Computed values

HSE12s gives a neutral Mg(Co) center in orthorhombic CoZrMg (Cmcm) (36 atoms per supercell) a density of electronic states g(E) within roughly 0.4 eV on either side of the Fermi level of 0.457 states/eV per atom.

DFT (r2SCAN) gives HfTaMn2 (Fm-3m) a density of electronic states g(E) within roughly 0.4 eV on either side of the Fermi level of 0.731 states/eV per atom, a spin polarization near the Fermi level of -51.29 % and a maximum atom-resolved spin moment of 0.546 Bohr magnetons.

DFT (r2SCAN) predicts that a neutral Vac(Ta) center in orthorhombic Mo₂TaSi₆ (C222) (36 atoms per supercell) has a density of electronic states g(E) within roughly 0.4 eV on either side of the Fermi level of 0.299 states/eV per atom.

DFT (PBEsol) predicts that rhombohedral CrVTaC₂ (R3m) has a density of electronic states g(E) within roughly 0.4 eV on either side of the Fermi level of 0.667 states/eV per atom.

hybrid DFT (HSE06) gives a Ni(Cr) center in cubic Cr₂W (Fd3̄m) (1 of 16 replaced) a density of electronic states g(E) within roughly 0.4 eV on either side of the Fermi level of 0.738 states/eV per atom.

DFT (r2SCAN) predicts that a neutral Y-on-Fe antisite (site 2 of 2) in YFe6Ga6 (Immm) (26-atom cell) has a density of electronic states g(E) within roughly 0.4 eV on either side of the Fermi level of 0.502 states/eV per atom, a spin polarization near the Fermi level of -18.96 %, a total magnetization of the cell of 23 Bohr magnetons and a maximum atom-resolved spin moment of 2.512 Bohr magnetons.

optB88-vdW gives a Ga(Ge) center in tetragonal Al₂BaGe₂ (I4/mmm) (1 of 10 replaced) a density of electronic states g(E) within roughly 0.4 eV on either side of the Fermi level of 0.292 states/eV per atom.

DFT (PBEsol) predicts that tetragonal TiHfGe (P4/nmm) has a density of electronic states g(E) within roughly 0.4 eV on either side of the Fermi level of 0.762 states/eV per atom.